Calculated properties

## Ba2Rh4GaSn (space group P-3m1)
r²SCAN+rVV10 results
D$_{calc}$: 7.54 g/cm3
E$_{hull}$ (compound itself excluded from the hull): 65 meV/atom
cohesive energy per atom: 4.76 eV per atom
electronic density of states at the Fermi level N(E$_F$): 0.35 per eV per atom

## Lu$_2$TiO$_5$ (space group C2/m, monoclinic)
DFT-r2SCAN results
calculated smallest direct band-gap energy E$_g$,dir: 3.05 eV

## ScCu$_5$ (space group F-43m, cubic)
DFT-r2SCAN results
magnetic moment: 0.00 μ_B/atom

## Na3BiO3 (space group R-3)
DFT-PBE results
heat of formation: -1.34 eV per atom

## AcTh2PS4 (space group Pna21)
DFT-HSE06 results
calculated smallest direct band-gap energy E$_g$,dir: 1.31 eV
calculated E$_g$ (with SOC): 1.26 eV

## Na$_4$LiBi (space group R3m, rhombohedral)
r²SCAN+rVV10 results
volume per atom: 32.1 Å^3/atom

## Ba$_2$ScBi$_6$ (space group Fm-3m, cubic)
r²SCAN+rVV10 results
volume per atom: 33.9 Å^3/atom

## Mn2Ni3Sb2 (space group I-42d)
DFT-r2SCAN results
heat of formation: -0.27 eV per atom

## LaO$_2$H (space group I4/mcm, tetragonal)
r²SCAN+rVV10 results
calculated electronic band gap: 2.05 eV

## NpIrPtGaSi (space group P4/nmm, tetragonal)
DFT-r2SCAN results
D$_{calc}$: 13.49 g/cm3
cohesive energy per atom: 5.97 eV per atom
electronic density of states at the Fermi level N(E$_F$): 0.587 per eV per atom

## MnSnF6 (space group R-3)
r²SCAN+U results
magnetic moment: 0.00 μ_B/atom

## Ba$_6$Fe$_3$Ge$_5$Po$_5$ (space group R-3m, rhombohedral)
DFT-r2SCAN results
remark: the magnetic order is undecided
largest site-resolved magnetic moment: 2.61 μ_B
spontaneous magnetization: 0.14 T
magnitude of the spin polarisation P at the Fermi energy: 31 %
lowest energy among non-FM spin configurations, referenced to FM: 0.0 meV per magnetic atom